DFT results

Formula  Space group  Case  Functional  Remark  Result
monoclinic CdSnO₃  C2/m, No. 12  -  DFT-PBEsol  doubtful  hole mass (harmonic mean over directions) 1.343 m_e
Al4PAs3  Cm  Cm order with 42% unlike pairs  DFT-PBE  -  volume 22.8 Å³ per atom